Calculated properties

Crystal	Method	Remark	F-Si bond length in the transition state (breaking bond) [Å]	Rigid-slab imaginary frequency at the first-order saddle point, given as a positive number [cm⁻¹]	q_Bader(ads) at the TS [e]	ZPE difference between transition state and initial state [eV]
the reaction SiFI3* → SiI3* + F* on Si-terminated HfSi(210) (axes b < c < a)	rev-vdW-DF2	it probably has a faster way to split	2.83	66	-1.28	-0.02